| compound | case | functional | remark | result |
|---|---|---|---|---|
| anatase TiO2 co-doped with 1 Ca substituting for Ti and 2 interstitial H per 8 formula units | most stable configuration found, fully relaxed cell, P1 symmetry, ideal anatase axes with a ≤ b | LDA | the same calculation in r2SCAN+rVV10 missed its lab check | a-axis soft-mode contribution normalized to the a-axis ionic dielectric constant 0.09 |
| perovskite BaTiO3 with 1 Y for Ti and 1 F for O in 8 formula units | lowest arrangement found, stress-free, space group P1, pseudocubic axes a ≤ b ≤ c | PBEsol | the same calculation in r2SCAN+rVV10 missed its lab check; the cell is polar, so this may be a frozen ferroelectric's response | a-axis soft-mode contribution normalized to the a-axis ionic dielectric constant 0.21; soft-mode fraction of the ionic dielectric constant along b 0.18; fractional soft-mode contribution to ε_ion along c 0.25 |